Simulation summary

- W₂STeSe₂ (space group Cm): DFT-LDA average electron effective mass 0.56 m0
- TiNbAu (space group P-3m1): PET-OMAD-S (machine-learned potential) (remark: without LO-TO splitting) highest Γ-point phonon frequency 246 cm⁻¹
- Ti2FeIr2PdAl2 (space group P-4m2): PBEsol+SOC mean density of states in a window of roughly ±0.2 eV centred on E_F 0.512 states/eV per atom, highest spin magnetic moment among all atomic sites 0.804 Bohr magnetons, max. abs. orbital moment on a single atom 0.004 Bohr magnetons
- RbKH₂I₄ (space group I222): DFT (r2SCAN) (remark: without LO-TO splitting) highest Γ-point phonon frequency 755 cm⁻¹
- CsTlIn₂I₄ (space group P2/m), -1% uniaxial deformation along [010]: hybrid DFT (HSE06) calculated min. direct gap 2.739 eV
- RbGeSbBr₆ (space group P312), -1% uniaxial deformation along [0001]: DFT (r2SCAN) volume per atom 38.3 Å³/atom
- In₄S₄TeSe (space group Imm2): MACE-MPA-0+D3(BJ) (machine-learned potential) enthalpy of formation -0.53 eV per atom
- BaAl₂AgSi (space group I4mm): DFT (PBEsol) c33 104.7 GPa, c44 56.54 GPa, isotropically averaged Drude plasma energy 3.545 eV, intraband plasma frequency ω_p (E ∥ ab) 4.197 eV, ω_p ∥ c 1.570 eV, orientationally averaged ρλ figure of merit 25.98 10⁻¹⁶ Ω m²
- AgInGeO₄ (space group I4̄): evGW0@r²SCAN calculated electronic band gap 2.62 eV
- BaPbS₂ (space group R3̄m): DFT (r2SCAN) volume per atom 29.8 Å³/atom
- Ca₂In₂S₅ (space group P3̄m1), biaxial ε_∥ = -0.8%, (0001) plane: r²SCAN+D3(BJ) volume per atom 24.6 Å³/atom
- MgCd5S6 (space group Cm), -3.6% biaxial strain in the (010) plane: hybrid DFT (HSE06) calculated electronic band gap 2.36 eV
- SrCaO₄ (space group C2): DFT (r2SCAN) volume per atom 13.8 Å³/atom
- Mn₂N (space group P6₃/mmc), at 4 GPa: DFT-LDA volume per atom 8.2 Å³/atom
- AgCu (space group Pm-3m): vdW-DF-cx mean density of states in a window of roughly ±0.2 eV centred on E_F 0.304 states/eV per atom
- WCrSi₂C₄ (space group P3m1), at the lattice parameters of WMoSi₂C₄: HISS magnetic moment 0.31 Bohr magnetons per atom